r2SCAN meta-GGA gives a (211)-oriented Ir5Sn7 surface (I4mm) (top layer Sn, then IrSn and, on the other side, top layer Sn, then IrSn2) an averaged surface energy E_surf of 1.16 J/m² and a mean surface stress (fxx + fyy)/2 (tension positive) of 1.5 N/m.

r2SCAN meta-GGA predicts that a (011)-oriented Sc2ZrN3 surface (Immm) (top layer N, then Zr and, on the other side, top layer Sc, then N and Sc) has an averaged surface energy E_surf of 2.69 J/m² and a mean surface stress (fxx + fyy)/2 (tension positive) of -0.5 N/m.

HSE06 hybrid DFT predicts that interstitial H in ZrS2 (R-3m) has an E(0/+) - E_VBM of 1.62 eV and a donor ionization energy (0/+) of 0.02 eV.

r2SCAN meta-GGA gives a (01-12)-oriented tribarium tungstate surface (R-3) (top layer Ba, then BaO2) a direction-averaged surface stress (tensile positive) of 0.4 N/m.